Simulation summary

A surface O atom (bonded to Si; accepting 2 H bonds from O; 0.4 Å below the adsorbate-free surface's top heavy atom) beside reacted 1,3-dimethylimidazol-2-ylidene (turned into C5H9N2 (with H from the slab, with no bond to the surface)) on α-cristobalite SiO2(101) slab with single (Q3) silanols at a coverage of 4.9 nm⁻² (coverage 0.61 per nm²) was studied in r2SCAN+rVV10 (remark: other products may be lower), where its bond length O-Si equals 1.58 Å and its shortest hydrogen-bond length from H to its acceptor (accepted from O) equals 1.97 Å.